Computed values

Task: estimate the DFT (PBEsol) result for tetragonal Ba₂Cu₂MnO₂Se₂ (space group I4/mmm, no. 139).
Answer: formation energy per atom -1.4 eV/atom

Q: What does DFT (PBEsol) give for orthorhombic BaZn₂Al (space group Cmcm, no. 63)?
A: The formation energy per atom is -0.2 eV/atom.

Q: What does SevenNet-0 (machine-learned potential) give for monoclinic Ga₂Si₂S₇ (space group C2/m, no. 12)?
A: The formation energy per atom is -0.4 eV/atom.

Q: What does DFT-LDA give for hexagonal Mg₂Ag₃Cd₃ (space group P6̄m2, no. 187) (remark: doubtful: it includes the strain energy of another functional's geometry)?
A: The formation energy per atom is -0.1 eV/atom.